Sn2Sb [I4/mmm] | r2SCAN+rVV10 | mean Bader charge (Sn): 0.19 e | mean Bader charge (Sb): -0.39 e